With r2SCAN+rVV10, we obtain for V-doped rutile TiO<sub>2</sub> (4 V on Ti sites and 1 Ti vacancy per 12 formula units) (energetically most favorable arrangement found, stress-free (P1), referred to the ideal rutile cell with a ≤ b) (remark: this method missed its lab check; another form of the cell is lower in this method; the cell is polar, so this may be a frozen ferroelectric's response; undoped rutile TiO2 comes out much too soft) an ω<sub>soft</sub> (E ∥ a) of 36 1/cm, a b-axis soft-mode frequency of 36 1/cm, a soft phonon frequency for polarization along c of 36 1/cm, a fractional soft-mode contribution to ε<sub>ion</sub> along a of 0.42, a soft-mode fraction of the ionic dielectric constant along b of 0.50 and a soft-mode fraction of the ionic dielectric constant along c of 0.12.
With HISS, we obtain for an O vacancy with added Cl near the interface of amorphous HfO2 on amorphous SiO2 (2.7 Å into the amorphous HfO2 from interface 1) (remark: one site in one model; not checked against measurements) a binding energy of Cl relative to a free Cl atom (positive if bound), charge state +1 before and after binding of 3.30 eV, a binding energy of Cl relative to a free Cl atom (positive if bound), charge state 0 before and after binding of 3.22 eV and an E<sub>bind</sub> of Cl (isolated-atom reference, positive = stable against loss of the atom), E<sub>F</sub> at the amorphous HfO<sub>2</sub> CBM of 5.03 eV.
With HSE06, we obtain for a F–C defect pair (F<sub>O</sub>–C<sub>O</sub>) in HfZrO<sub>4</sub> in Pc (polar orthorhombic phase, Hf and Zr in alternate (001) planes, charge 0, spin 1/2, on the O site with 1 Hf and 2 Zr at a mean 2.11 Å and the O site with 2 Hf and 2 Zr at a mean 2.19 Å, about C1 symmetry, nucleus: O with 2 Zr at 2.13 to 2.25 Å and 2 Hf at 2.15 to 2.25 Å, 2.55 Å from the atom with the most spin) (remark: this charge is never the stable one) an oxygen-17 hyperfine interaction tensor eigenvalue closest to zero of -20.2 MHz, a ¹⁷O HFC principal value A<sub>ii</sub> (second largest in magnitude) of -20.5 MHz, a ¹⁷O principal hyperfine coupling constant (largest in magnitude) of -47.6 MHz and an A<sub>iso</sub>^core(¹⁷O) of 7.13 MHz.
Calculations on an O atom (bonded to 2 Ga and 1 Zn; 3.86 Å from the defect) at interstitial H (charge +1; as a hydroxyl; nearest metals Zn at 2.3 Å, Zn at 2.4 Å, Zn at 2.4 Å, Zn at 2.6 Å and Ga at 3.6 Å) in a-GaZnO (Ga:Zn = 1:1) with r2SCAN (remark: such values missed their lab check; a learned potential made the glass) yield a C_Q(¹⁷O) of 5.72 MHz and an EFG asymmetry parameter η of 0.65.
Calculations on an O atom (bonded to 4 In; 3.66 Å from the defect) at an O vacancy holding two H (charge +2; as one H on metal and a hydroxyl; the missing O was bonded to 1 In and 2 Zn; nearest metals Zn at 1.7 Å, In at 2.1 Å, Zn at 2.5 Å, In at 3.4 Å and In at 3.5 Å) in a-InZnO (In:Zn = 2:1) with HSE06 on r2SCAN geometries (remark: such values missed their lab check; a learned potential made the glass) yield a C_Q(¹⁷O) of 3.13 MHz.
Calculations on the band of the bend of OH bonded to two Hf (mixed with the skeletal bend at Mo bonded to five F and two O; symmetric Mo-F stretch of F bonded to Hf and Mo; the lower in wavenumber of 2 such; one mode per cell) at the reacting site before the step O-MoF5* + H2O → O-MoF4(OH)* + HF (earlier: MoF6 binds at O-H and loses F as HF) on hydroxylated m-HfO<sub>2</sub>(-111) with 2.3 terminal and 2.3 bridging OH groups per nm² (in-plane cell area of 1.3 nm²) with r2SCAN+rVV10 (remark: such values missed their lab check in r2SCAN+rVV10; other bonds also changed, which the equation doesn't show; less sure, as it couples to atoms that were held) yield a harmonic frequency ω of 358 1/cm.
With r2SCAN, we obtain for a Si–Al defect pair (Si<sub>La</sub>–Al<sub>La</sub>) in hexagonal La<sub>2</sub>O<sub>3</sub> in P-3m1 (charge -1, C1 symmetry, local vibrational mode: the 5th highest of 7, mainly a stretch of O-Al) (remark: the structure may be metastable in r2SCAN) a fraction of the mode's kinetic energy on one O atom 1.80 Å from the defect Al atom of 0.45, a fraction of the mode's kinetic energy on one O atom 1.82 Å from the defect Al atom of 0.27, a proportion of the vibrational mode's kinetic energy localised on the aluminum of the defect of 0.10, a fraction of the mode's kinetic energy on one O atom 1.77 Å from the defect Al atom of 0.09 and a fraction of the mode's kinetic energy on one O atom 1.79 Å from the defect Al atom of 0.06.
With G0W0@ωB97X-D3(BJ)//ωB97X-D3(BJ), we obtain for gaseous InH2(OH2) (name: aquadihydridoindium) (remark: not checked against measurements) an IE of occupied level 1, numbered from the top with degenerate levels merged of 7.0 eV, an IE of occupied level 2, numbered from the top with degenerate levels merged of 9.8 eV, an IE of occupied level 3, numbered from the top with degenerate levels merged of 10.3 eV, an IE of occupied level 4, numbered from the top with degenerate levels merged of 12.3 eV, an IE of occupied level 5, numbered from the top with degenerate levels merged of 12.8 eV and an IE of occupied level 6, numbered from the top with degenerate levels merged of 14.5 eV.
With harmonic transition-state theory on optB88-vdW//rev-vdW-DF2, we obtain for the reaction H2O* + O* → 2 OH* on Al/Rh-terminated RhAl(110) precovered with 6.9 Al(CH3) per nm² (in-plane cell area 1.01 nm²) (remark: the same calculation in rev-vdW-DF2 missed its lab check on clean surfaces' barriers; an adsorbed state may be short-lived; the surface itself rearranges; the layer rearranges into a higher form than its reference, and a lower one may exist) a log10(k<sub>f</sub>/s⁻¹) at 200 °C, per site at unit coverages of 4.9, a log10(k<sub>f</sub>/s⁻¹) at 300 °C, per site at unit coverages of 5.8 and a log10(k<sub>f</sub>/s⁻¹) at 400 °C, per site at unit coverages of 6.3.
Calculations on an antiparallel bilayer of CdI2-type ZnBr2 on SnS2 in AbC AcB stacking (sites lettered from the bottom, anions in capitals, strained to a common lattice) with HSE06-D3(BJ) on r2SCAN+rVV10 geometries (remark: not checked against measurements) yield a potential step (top vacuum minus bottom vacuum) of 79.9 mV.
Calculations on a H–N defect pair (H<sub>i</sub>–N<sub>As</sub>) in GaAs (M<sub>tot</sub> = 1 μ_B at q = 0, M<sub>tot</sub> = 0 μ_B at q = -1, metastable state at q = 0) with HISS (remark: such values missed their lab check) yield a relaxation energy in charge state -1, from the equilibrium geometry of charge state 0 of 0.83 eV.
With r2SCAN+rVV10 on rescaled r2SCAN geometries, we obtain for sulfur trapped by the nickel vacancy in orthorhombic Ni<sub>2</sub>Si in Pnma (minimum-energy site among the crystallographically distinct Ni positions) (remark: not checked against measurements; the small cell strains the interstitial, raising its energy; includes the vacancy's move to another kind of site) a log₁₀ c<sub>v</sub> for 50% S trapping at 100 °C (c<sub>v</sub> in vacancies per host atom) of -34.7, a log₁₀ c<sub>v</sub> for 50% S trapping at 400 °C (c<sub>v</sub> in vacancies per host atom) of -19.4 and a log₁₀ c<sub>v</sub> for 50% S trapping at 800 °C (c<sub>v</sub> in vacancies per host atom) of -12.3.